Formula & Case & Functional & Remark & Valence band maximum below the vacuum level [eV] \\
\hline
W₃S₄Se₂ & nanosheet & r2SCAN meta-GGA & doubtful & 5.46 \\
tungsten telluride & nanosheet & DFT (PBE) & - & 4.70 \\
HfZrSe₄ & nanosheet, -3% uniaxial strain along a shortest lattice vector & DFT (PBEsol) & - & 5.26 \\
indium(II) sulfide & nanosheet, +1.6% uniaxial strain in its plane, at right angles to a shortest lattice vector & DFT (PBE) & - & 6.31 \\
HfSnS₄ & nanosheet & DFT-LDA & - & 6.67 \\
BiSbGa2Te6 & sheet, +3% biaxial strain in its plane & HSE06@PBE & doubtful & 5.40 \\
W₂SSe₃ & nanosheet & DFT (PBE) & doubtful & 5.07 \\
Mo₃S₅Te & nanosheet & DFT (PBE) & doubtful & 5.26 \\
WMoS₄ & nanosheet & DFT (PBE) & - & 5.64 \\
antimony(III) sulfide & nanosheet & DFT (PBEsol) & - & 5.82 \\
gold monochloride & nanosheet, -0.5% biaxial strain in its plane & HSE06 hybrid DFT & - & 6.55 \\
PbIn₂Te₄ & nanosheet & r2SCAN meta-GGA & - & 5.45 \\
antimony tritelluride & nanosheet, -0.5% biaxial strain in its plane & DFT (PBE) & - & 4.98 \\
ScSbSeSTe & nanosheet, -1% biaxial strain in its plane & DFT (PBE) & doubtful & 6.04 \\
silicon monophosphide & nanosheet, -1% biaxial strain in its plane & HSE06@PBE & - & 6.21 \\
VReS₄ & nanosheet, on the lattice of MoReS4 & DFT (PBEsol) & - & 5.68 \\
GaSe & sheet & DFT (PBE) & - & 5.60 \\
In₂Ga₂SSe₃ & nanosheet & HSE06@PBE & doubtful & 6.58 \\
GeBi₂S₂Te₂ & nanosheet, +3.2% uniaxial strain in its plane, at right angles to a shortest lattice vector & r2SCAN meta-GGA & doubtful & 5.76 \\
Ge2NI & sheet & DFT (PBE) & - & 5.14 \\
gallium monosulfide & nanosheet, +0.8% uniaxial strain in its plane, at right angles to a shortest lattice vector & revPBE+D3(BJ) & - & 6.23 \\
MoWTe₄ & nanosheet, +1.5% biaxial strain in its plane & optB88-vdW & - & 4.36 \\
V₂SSe₃ & nanosheet & r2SCAN meta-GGA & doubtful & 5.77 \\
GaSbSe3 & sheet & DFT (PBE) & doubtful & 5.50 \\
HfZrO4 & sheet, -1% uniaxial strain in its plane, at right angles to a shortest lattice vector & HSE06@PBE & - & 9.10 \\
zirconium(IV) sulfide & nanosheet, on the lattice of ZrSe2 & DFT (PBEsol) & - & 6.79 \\
BiSbS3 & sheet, +0.8% biaxial strain in its plane & optB88-vdW & doubtful & 6.56 \\
BiSbSeTe2 & sheet & HSE06 hybrid DFT & doubtful & 5.62 \\
WSeTe & nanosheet & TPSS & doubtful & 5.35 \\
W2Te3S & sheet, +3% biaxial strain in its plane & HSE06 hybrid DFT & doubtful & 5.48 \\
GeTe & sheet, +1.5% biaxial strain in its plane & SCAN & - & 4.30 \\
lithium aluminum bromide & nanosheet & DFT (PBEsol) & - & 6.66 \\